DFT results

Cd1 Pb3 Sn1 Te5 (R3m, rhombohedral), ordering with R3m symmetry, 7% of pairs unlike; DFT-r2SCAN; heat of formation -0.44 eV/atom
SrO2 (Pnma); DFT-HSE06; theoretical minimum direct band gap 4.760 eV; median of the optical transition energies 11.64 eV
N4 Ta2 Ti1 V1 (P3m1, trigonal); rSCAN; average DOS within approximately ±0.2 eV of the Fermi level 0.399 states/eV per atom
Mn7 Pd9 (I4/mmm, tetragonal), under 9 GPa; DFT-r2SCAN (remark: not the ground state); average DOS within approximately ±0.4 eV of the Fermi level 0.308 states/eV per atom; spin polarisation of the electronic states near the Fermi level -19.88 %; maximum site-projected spin moment 4.135 μ_B